Compound & Symmetry & System & Theory & Remark & Result \\
\hline
amorphous InGaZnO4 of low density (5.24 g/cm³) & - & In atom (neighbours O at 2.10, 2.14, 2.18, 2.20, 2.22 and 2.28 Å; nearest metal Ga at 2.86 Å; 4.01 Å from the defect) at an O vacancy (charge +1; the missing O was bonded to 2 In and 1 Ga; nearest metals In at 2.4 Å, In at 2.5 Å, Ga at 3.1 Å, Ga at 3.1 Å and In at 3.5 Å) & HSE06 on r2SCAN geometries & not checked against measurements; a learned potential made the glass; this method's Ga and In couplings were 30 to 70% too small in two measured radicals; the isotropic part lacks core polarization; this form is never the stable one in HSE06 & isotropic ¹¹⁵In hyperfine coupling 139 MHz; principal ¹¹⁵In hyperfine value (smallest in size) 135 MHz; principal ¹¹⁵In hyperfine value (middle in size) 136 MHz; principal ¹¹⁵In hyperfine value (largest in size) 146 MHz \\
Σ59 (7-13)[11-2] symmetric tilt grain boundary in diamond-cubic C & - & - & HSE06 & from thin grains and few k-points, so it can be tenths of an eV off & calculated band gap 5.55 eV; highest occupied level relative to the bulk valence band maximum -0.33 eV; lowest empty level relative to the bulk conduction band minimum -0.13 eV \\
AuIn2 & Fm-3m & averaged over orientations, single crystal with fully diffuse surfaces & r2SCAN + a Boltzmann size-effect model & not checked against measurements; its bulk resistivity comes from a calculation that missed its lab check & thin-film resistivity at 295 K (5 nm thick) 18.1 μΩ cm; thin-film resistivity at 295 K (10 nm thick) 13.1 μΩ cm; thin-film resistivity at 295 K (20 nm thick) 10.4 μΩ cm; thin-film resistivity at 295 K (50 nm thick) 8.71 μΩ cm \\
the 180° domain wall on (10-10) in wurtzite SiC & - & the zigzag inversion boundary IDB*, at +2% biaxial strain across the polar axis & r2SCAN+rVV10 & not checked against measurements; small changes of the gap are unreliable & calculated band gap (of a single domain, on the supercell's k-mesh) 2.80 eV; calculated band gap (with the walls, on the supercell's k-mesh) 2.72 eV; valence band edge relative to a single domain's 0.11 eV; conduction band edge relative to a single domain's 0.03 eV \\
gas-phase electron-impact dissociative ionization e + InOI → InI⁺ + O + 2e & - & - & ωB97M-V//ωB97X-D3(BJ) & not checked against measurements & thermochemical threshold energy at 0 K 10.98 eV \\
Si at the Cu(111)/bilayer graphene coincidence interface & - & most stable site, one solute atom per 0.66 nm², matched at 12:13 surface cells, rotated by 16.1°, graphene strained by -1.5% and -1.5% & r2SCAN+rVV10 & an idealized interface, with no sites tried inside the graphene & shortest Si-Cu distance from the solute 2.49 Å; shortest Si-C distance from the solute 3.36 Å; Bader charge of the Si solute 0.03 e; Hirshfeld magnetic moment of the Si solute 0.00 μB; Voronoi volume of the Si solute 14.1 Å³ \\
Si & Fd-3m, No. 227 & 30° Shockley partial dislocation with an Co interstitial, Burgers vector 1/6⟨112⟩, line along ⟨110⟩, glide plane (111), core structure: glide set, with its core atoms paired along the line, one defect per 15.4 Å of line & HSE06 on r2SCAN geometries & not checked against measurements & most stable charge state (at the core, Fermi level at mid-gap) 1 e; most stable charge state (in the bulk, Fermi level at mid-gap) 1 e; transition level above the bulk valence band (+1/0, at the core) 0.67 eV; transition level above the bulk valence band (+1/0, in the bulk) 1.13 eV \\
reaction Ir(acac)(CO)2* → Ir(acac)(CO)* + CO* on Al/Ir-terminated IrAl(110) & - & acac: acetylacetonate & optB88-vdW//rev-vdW-DF2 & the same calculation in rev-vdW-DF2 missed its lab check & activation barrier from the adsorbed reactant 0.49 eV; energy of the transition state relative to the gas-phase reactant -2.19 eV \\
pre-reactive complex in the gas-phase reaction of AlF3 with CH3CH(CH3)OH forming Al(CH3CH(CH3)O)F2 and HF & - & singlet & PBE0-D3(BJ)//ωB97X-D3(BJ) & not checked against measurements & enthalpy at 298 K relative to the separated reactants -151.1 kJ/mol \\
the aqueous cleavage of the Sn-O bond of Sn(CH3)(OH)2-OSn(OH)2CH3 (a cluster model of a tin-oxo resist) by HF & - & 3 further explicit waters, etchant at 1 mol/L, a path on which the metal first binds the new group & ωB97M-V/C-PCM//B3LYP-D4 & this method missed its lab check; includes the metal's uptake of water; the metal may hold too few waters; forms with a further bridge, which can be much lower, were left out & Gibbs energy of the reactant complex relative to the separated reactants (25 °C) -4.8 kJ/mol; Gibbs energy of the first transition state relative to the separated reactants (Sn-F forms, 25 °C) -8.6 kJ/mol; Gibbs energy of the first intermediate relative to the separated reactants (with the bond whole and a new group other than water on the metal, 25 °C) -51.8 kJ/mol; Gibbs energy of the second transition state relative to the separated reactants (2 H transfers, 25 °C) 9.3 kJ/mol; Gibbs energy of the second intermediate relative to the separated reactants (with the bond whole and a new group other than water on the metal, 25 °C) -57.5 kJ/mol; Gibbs energy of the third transition state relative to the separated reactants (3 H transfers, 25 °C) 0.1 kJ/mol \\
loss of one Cl atom from adsorbed MoCl5 to the Mo(110) surface, leaving MoCl4* and Cl*, at a CH3 precoverage of 7.1 per nm² & - & 1.12 nm² cell & RPBE//rev-vdW-DF2 & the layer rearranges into a higher form than its reference, and a lower one may exist; the clean surface's value is doubtful & energy of the transition state less that on the clean surface, both relative to the gas 5.69 eV \\
the reaction Ru(acac)2(CO)2(g) + 1/3 CH3CH(CH3)OH(g) → Ru(s) + Hacac(g) + 1/3 CH3C(CH3)O(g) + 10/3 CH2CO(g) + 1/3 CO2(g) & - & Hacac: acetylacetone (enol), acac: acetylacetonate & ωB97M(2) with measured sublimation enthalpies & the same calculation in ωB97M-V missed its lab check & reaction enthalpy at 298 K 4.81 eV \\
amorphous In-Ga-Zn oxide (In:Ga:Zn = 5:1:3) & - & In atom (bonded to 5 O; 2.82 Å from the defect) at an O vacancy (charge +2; the missing O was bonded to 3 In and 1 Zn; nearest metals In at 2.3 Å, In at 2.7 Å, Zn at 2.7 Å, In at 2.8 Å and In at 3.4 Å) & r2SCAN & not checked against measurements; a learned potential made the glass; includes a lasting rearrangement of the glass; without the cell's charged background, about 0.2 eV higher per unit of positive charge; with the core hole its sign may differ & initial-state In 1s binding-energy shift (relative to its element's mean in the defect-free film) -0.02 eV; initial-state In 1s binding-energy shift (relative to the same atom without the defect) -0.27 eV \\
monoclinic (P21/c) HfO2 with Al on 6.25% of the cation sites and compensating vacancies on 1.56% of the O sites & - & clamped to the polar phase's (111) plane at 0% biaxial strain, in its own lowest orientation, one quasi-random Hf30Al2O63 cell & r2SCAN & not checked against measurements; the monoclinic phase is strongly distorted & energy relative to the polar Pca21 film -0.9 meV per formula unit \\
amorphous multicomponent oxide with In, Ga and Zn cations in a mole ratio of 1:3:6 & - & O atom (neighbours Ga at 1.85 Å (which has 4 O), Zn at 1.89 Å (4 O), Zn at 1.94 Å (4 O)), defect-free, quenched sample 3 & LAK ΔSCF on r2SCAN geometries & not checked against measurements; a learned potential made the glass & core-level O 1s binding-energy shift (relative to its element's mean in the defect-free film) -0.18 eV \\
CH3CCHC(CH3)O adsorbed on Si-terminated CoSi2(111) & - & - & rev-vdW-DF2 & - & net Bader charge on the adsorbate -1.54 e; work function change on adsorption (one adsorbate per 1.12 nm²) -0.45 eV; highest harmonic wavenumber of the adsorbate 3037 cm-1 \\
a-WO3 with 4.1 OH/nm² (W native oxide model) & - & reaction O-H* + MoOCl4 → O-MoOCl3* + HCl, 1.46 nm² cell & HSE06-D3(BJ)//r2SCAN+rVV10 & r2SCAN+rVV10 missed its lab check on barriers; a lower path may exist; one patch of a glass that a learned potential made; the saddle may be that of another motion & activation barrier (from the adsorbed state) 0.80 eV; transition-state energy (relative to the separated reactants) -0.33 eV \\
amorphous In-Ga-Zn oxide (In:Ga:Zn = 3:1:2) & - & In atom (bonded to 5 O; to 6 O without the defect; 2.60 Å from the defect) at an O vacancy (charge +2; the missing O was bonded to 1 In, 1 Ga and 2 Zn; nearest metals Zn at 2.0 Å, Zn at 2.3 Å, In at 2.6 Å, Ga at 2.6 Å and In at 3.3 Å) & r2SCAN & not checked against measurements; a learned potential made the glass; without the cell's charged background, about 0.2 eV higher per unit of positive charge; with the core hole its sign may differ & initial-state In 1s binding-energy shift (relative to its element's mean in the defect-free film) 0.32 eV; initial-state In 1s binding-energy shift (relative to the same atom without the defect) 0.35 eV \\
Al3Sc(111) / TaN(0001) (WC type, Ta-terminated) coincidence interface containing interstitial N & - & one solute atom per 0.87 nm², matched at 1:4 surface cells, rotated by 0°, TaN strained by -1.6% and -1.6% & PBEsol & not checked against measurements; an idealized interface, with no sites tried inside the TaN & segregation energy from an interstitial site in bulk Al3Sc (negative if bound) (most stable site) -0.52 eV \\
β-Si3N4 & P63/m & Hg on Si's site, net spin 1 μB at charge -1 and 0 μB at charge -2 & r2SCAN & such values missed their lab check & emission width at 0 K (electron capture at charge -1) 0.51 eV; emission width at 0 K (hole capture at charge -2) 0.46 eV \\
monoclinic HfO2 & - & Ta substitutional on Hf, net spin 1 μB at charge 0 and 2 μB at charge -1 & DD-r2SCAN & such barriers missed their lab check, and real ones can be far lower & Marcus capture barrier (electron capture at charge 0) 0.00 eV \\
antipolar orthorhombic HfO2 (space group Pbca) with substitutional molybdenum at 12.5% of cation sites and charge-compensating vacancies at 6.25% of cation sites & - & stress-free, one quasi-random Hf26Mo4O64 cell & r2SCAN+rVV10 & not checked against measurements & energy relative to the polar Pca21 phase 7.3 meV per formula unit \\
OH-terminated amorphous SiO2 (4.1 OH nm⁻²) & - & reaction O-H* + MoO2Cl2 → O-MoO2Cl* + HCl at a full inhibitor layer of acetic acid (bound by AcOH + OH* → C2H3O2* + H2O; 3.4 per nm²), 1.45 nm² cell, gas at 10 Pa & transition-state theory on ωB97M-V//r2SCAN+rVV10 & not checked against measurements; one patch of a glass that a learned potential made; the slab has a lower form; with estimated vibrations & log10 of the net rate per site in s⁻¹, ignoring competing reactions (250 °C) -6.4; log10 of the net rate per site in s⁻¹, ignoring competing reactions (400 °C) -5.1; log10 of the net rate per site in s⁻¹, ignoring competing reactions (550 °C) -4.3 \\
the reaction CH3CHCHCH2* → CH2CHCHCH2* + H* on Rh(211) & - & - & harmonic transition-state theory on RPBE//rev-vdW-DF2 & - & log10 of the forward rate constant in s⁻¹ (200 °C) 10.1; log10 of the forward rate constant in s⁻¹ (300 °C) 10.5; log10 of the forward rate constant in s⁻¹ (400 °C) 10.8; log10 of the backward rate constant in s⁻¹ (300 °C, per site at unit coverages) 7.9 \\
the Al adatom on Al/Ni-terminated CsCl-type NiAl(211) & - & ideal cut & PBEsol + transition-state theory with r2SCAN vibrations & the same calculation in r2SCAN missed its lab check on pure metals' adatoms & log10 of the defect's own diffusion coefficient in cm²/s at 300 °C (along [01-1]) -13.4; log10 of the surface mass-transport diffusivity δD in cm³/s at 100 °C (along [01-1], stoichiometric crystal) -30.1; log10 of the surface mass-transport diffusivity δD in cm³/s at 300 °C (along [01-1], stoichiometric crystal) -22.8; log10 of the surface mass-transport diffusivity δD in cm³/s at 400 °C (along [01-1], stoichiometric crystal) -20.7 \\
titanium phosphide (TiP2) & Pnma, No. 62 & - & RPBE//rev-vdW-DF2 & not checked against measurements & energy of formation (from solid Ti and black phosphorus) -0.81 eV/atom \\
shorted FeCAP made of (001)-oriented Pca21 Hf0.5Zr0.5O2 and Mo(110) electrodes & - & 6 cation planes thick, ordered alloy, bcc Mo strained to fit the film, abrupt single-domain model, polarization counted from cubic fluorite & TASK on r2SCAN+rVV10 geometries & the same calculation in HSE06 missed its lab check; the film is so thin that its interfaces distort its middle & electron barrier (interface that the polarization points away from) 1.87 eV; electron barrier (interface that the polarization points toward) 1.72 eV; hole barrier (interface that the polarization points away from) 3.49 eV; hole barrier (interface that the polarization points toward) 3.64 eV \\
CH3CH2CH3* → CH3CH2CH2* + H* on Ir(111) & - & - & harmonic transition-state theory on RPBE//rev-vdW-DF2 & the reactant is unbound in this method, so this means little & log10 of the forward rate constant in s⁻¹ (200 °C) 3.8; log10 of the forward rate constant in s⁻¹ (300 °C) 5.3; log10 of the forward rate constant in s⁻¹ (400 °C) 6.3 \\
a-Si2N2O (NH2: 1.7 nm⁻², OH: 3.4 nm⁻², NH: 3.4 nm⁻²) & - & Si3H8 adsorbed, 1.18 nm² cell & r2SCAN+rVV10 & not checked against measurements; one patch of a glass that a learned potential made; the slab has a lower form & molecular adsorption energy (negative if bound) -0.58 eV \\
substitutional defect Sn_Mo in an unsupported 2H-MoS2 sheet one monolayer thick & - & - & r2SCAN+rVV10+SOC & such values missed their lab check & transition level above valence band (+1/0) 0.13 eV; transition level below conduction band (+1/0) 1.60 eV; transition level relative to the vacuum level (+1/0) -5.99 eV; transition level above valence band (0/-1) 0.99 eV; transition level below conduction band (0/-1) 0.74 eV; transition level relative to the vacuum level (0/-1) -5.13 eV \\
N_O in amorphous In-Ga-Zn-O (In:Ga:Zn = 2:1:1) & - & at an O site originally bonded to Zn at 1.92 Å, Zn at 2.02 Å, In at 2.09 Å, In at 2.15 Å & HSE06 & a learned potential made the glass; not checked against measurements, and a related check on crystals missed; the RPA puts such levels lower in energy; one site in one model & transition level below conduction band (+1/-1) 0.85 eV \\
gaseous Si(OH)(OEt)2⁺ & - & singlet, cation of: diethoxo(hydroxo)silicon & ωB97X-D3(BJ) & - & zero-point energy 4.320 eV \\